Computed values

amorphous SiO2 with 4.1 OH per nm², band of the Si-H stretch of SiH2 bonded to two O (2 modes per cell) at the reacting site after the step O-H* + O-SiH3* → (O)2SiH2* + H2 (earlier: SiH3(NiPr2) binds at O-H and loses NiPr2 as HNiPr2), 1.5 nm² cell by rev-vdW-DF2 (remark: one small patch, and a learned potential made the glass; the product may have lower forms) → average bond length for the stretching mode 1.482 Å
amorphous InGaZnO4 with 6.9 OH per nm², reaction O-Ta(NMe2)4* + H2O → O-Ta(NMe2)3(OH)* + HNMe2 (co-reactant's ligand exchange; following O-H* + Ta(NMe2)5 → O-Ta(NMe2)4* + HNMe2; the grafted Ta is bonded to two O of the surface), 1.16 nm² cell by transition-state theory on HSE06-D3(BJ)//r2SCAN+rVV10 (remark: r2SCAN+rVV10 missed its lab check on barriers; a higher saddle may lie on the way; a lower path may exist; one patch of a glass that a learned potential made; the barrier may be largely the molecule's release from another site) → base-10 logarithm of the per-site rate (s⁻¹, per free site) of barrier crossing from the gas at 1 Torr and 100 °C -7.4, base-10 logarithm of the per-site rate (s⁻¹, per free site) of barrier crossing from the gas at 1 Torr and 200 °C -5.5, base-10 logarithm of the per-site rate (s⁻¹, per free site) of barrier crossing from the gas at 1 Torr and 300 °C -4.3, base-10 logarithm of the per-site rate (s⁻¹, per free site) of barrier crossing from the gas at 1 Torr and 400 °C -3.5, log10 of the rate coefficient in s⁻¹ for crossing the barrier out of the adsorbed state at 100 °C -6.8, log10 of the rate coefficient in s⁻¹ for crossing the barrier out of the adsorbed state at 200 °C -2.6
SiMe2(NMe2)2 adsorbed on hydroxylated monoclinic HfO2(-111), with 2.3 terminal OH and 2.3 bridging OH per nm², associative (non-dissociative) adsorption at 0.76 nm⁻² by rev-vdW-DF2//r2SCAN+rVV10 (remark: not checked against measurements) → adsorption energy, negative when adsorption is favourable -1.10 eV